{"formula": "Pt₃S₃Se₅V", "sg": "Cm", "xc": "GAM", "remark": "doubtful: it includes the strain energy of another functional's geometry", "ΔH_f [eV atom⁻¹]": -0.12}
{"formula": "Li11MgNi4Ag2", "sg": "Cm", "xc": "HSE06", "remark": "doubtful: it includes the strain energy of another functional's geometry", "ΔH_f [eV atom⁻¹]": 0.05}
{"formula": "Co₄CuNi₂", "sg": "P3m1", "xc": "HSE06", "remark": "doubtful: it includes the strain energy of another functional's geometry", "ΔH_f [eV atom⁻¹]": 0.01}
{"formula": "InNiSb", "sg": "F-43m", "xc": "SevenNet-l3i5 (machine-learned potential)", "ΔH_f [eV atom⁻¹]": -0.20}
{"formula": "F₈Mo₃O₈W", "sg": "Imm2", "xc": "r2SCAN+rVV10", "ΔH_f [eV atom⁻¹]": -2.51}
{"formula": "RbFeO6I", "sg": "P312", "xc": "rMS-RPBEl", "remark": "doubtful: it includes the strain energy of another functional's geometry", "ΔH_f [eV atom⁻¹]": -0.82}
{"formula": "GaInPd₂", "sg": "P6₃/mmc", "xc": "GGA-PBEsol", "ΔH_f [eV atom⁻¹]": -0.60}
{"formula": "GeRh₂Zn", "sg": "P4/mmm", "xc": "GGA-PBEsol", "ΔH_f [eV atom⁻¹]": -0.50}